| Crystal | Space group | Functional | Average interband ε₂ between 800 and 2500 nm |
|---|---|---|---|
| Nb2RuSi2 | C2/m | r²SCAN | 40 |
| Pt-Cu-In compound Pt2CuIn | P4/mmm | r²SCAN | 46 |
| Mg2Pd7Sb2 | Imm2 | r²SCAN | 33 |
| samarium manganese silicide (SmMn2Si2) | I4/mmm | r²SCAN | 21 |
| NbV2C2 | R-3m | r²SCAN | 33 |
| Pd-Tl compound Pd13Tl9 | P-3m1 | r²SCAN | 51 |
| Co2C | Pnnm | r²SCAN | 38 |
| Zr-Ni-Rh compound Zr2NiRh5 | Pbam | r²SCAN | 43 |
| Nb-V-Rh compound NbV5Rh2 | P-4m2 | r²SCAN | 71 |
| Y-Ru compound Y5Ru3 | I4/mcm | r²SCAN | 42 |
| BaLaSn3 | Cmcm | r²SCAN | 25 |
| LaYAg2Bi4 | P4mm | r²SCAN+rVV10 | 18 |
| LaFeSn3 | I4mm | r²SCAN | 33 |
| hafnium platinum germanide (HfPt5Ge) | P4/mmm | r²SCAN | 15 |
| V-Ru compound V5Ru3 | Cmmm | r²SCAN | 58 |
| MgPd6Bi | P4/mmm | r²SCAN | 38 |
| hafnium gold silicide (HfAuSi) | Cmcm | r²SCAN | 26 |
| calcium lanthanum magnesium nitride (Ca2LaMgN) | P4/mmm | r²SCAN+rVV10 | 18 |
| Hf-Ti-Sn compound HfTi4Sn | P6/mmm | r²SCAN | 35 |
| Pd-Cu-In compound Pd9Cu2In | P4/mmm | r²SCAN | 46 |
| strontium copper gold antimonide (Sr2Cu3AuSb4) | P-4m2 | r²SCAN | 16 |
| Mn-Pt-Ga compound MnPtGa | P-62m | r²SCAN | 38 |
| In-Al compound In3Al | P4/mmm | r²SCAN | 83 |
| YFe | P63/mmc | r²SCAN+rVV10 | 30 |
| Y-Ni-Ga-Al compound YNiGa2Al4 | P4/mmm | r²SCAN | 33 |
| InGe2SbTe5 | P3m1 | r²SCAN+rVV10 | 28 |
| europium cobalt silicide (EuCo2Si2) | I4/mmm | r²SCAN | 31 |
| Zr2Al | I4/mcm | r²SCAN | 31 |
| Hf-Zr-Al compound HfZrAl | P63/mmc | r²SCAN | 24 |
| Y-Ti-Ir-Al compound YTiIr2Al | I-4m2 | r²SCAN | 35 |
| TiTa3Mo4 | P4/mmm | r²SCAN | 31 |
| Sc-Rh-Cu-Ag compound Sc4Rh2CuAg | R-3m | r²SCAN | 24 |